DFT results

Q: What does PBE+D3 give for a sheet of InGa3Se4 [Cm] (2 layers) (remark: doubtful)?
A: The VBM depth below vacuum is 5.6 eV.